Calculated properties

According to HSE, an O vacancy holding one H (charge 0; as H on metal; the missing O was bonded to 1 In and 2 Ga; nearest metals Ga at 1.8 Å, Ga at 2.2 Å, In at 2.4 Å, In at 3.2 Å and In at 3.7 Å) in amorphous InGaZnO4 quenched at 3 K/ps (remark: not checked against measurements; a learned potential made the glass; a separate and much higher structure than the next lower charge's; it may ionize in a larger cell) has a ΔE vs. the mean of the q+1 and q−1 charge states (state q never stable if ΔE > 0) of 3.06 eV.
According to HSE, an O vacancy with one H 4.3 Å away (charge 0; as H on metal; the missing O was bonded to 2 In and 2 Zn; the metals nearest to the vacant site are Zn at 1.9 Å, In at 2.1 Å, Zn at 2.2 Å, Zn at 2.6 Å and Zn at 3.2 Å) in a-InGaZnO (In:Ga:Zn = 1:1:2) (remark: not checked against measurements; a learned potential made the glass; it may ionize in a larger cell) has a ΔE vs. the mean of the q+1 and q−1 charge states (state q never stable if ΔE > 0) of 1.27 eV.
At the HSE level, an O vacancy (charge +1; the missing O was bonded to 1 Ga and 3 Zn; nearest metals Ga at 1.8 Å, Zn at 1.9 Å, Zn at 2.1 Å, Zn at 2.6 Å and Ga at 3.1 Å) in a-InGaZnO (In:Ga:Zn = 1:3:6) (remark: not checked against measurements; a learned potential made the glass) shows a ΔE vs. the mean of the q+1 and q−1 charge states (state q never stable if ΔE > 0) of 1.19 eV.